Simulation summary

1. polar orthorhombic hafnium dioxide (space group Pca21), C(O), on the O site with 4 Hf neighbours at a mean 2.18 Å, net spin 0 μB at charge +4 and 1 μB at charge +3, in a metastable form at charge +3: HSE06 hybrid DFT (remark: it has rearranged away from the named sites; from an extrapolated curve; such barriers missed their lab check, and real ones can be far lower) ΔEb for electron capture, q = +4 (classical, from potential energy curves along the configuration coordinate) 0.04 eV, Marcus electron-capture barrier, q = +4 0.02 eV, non-radiative hole-capture barrier by Marcus theory, starting from charge state +3 1.69 eV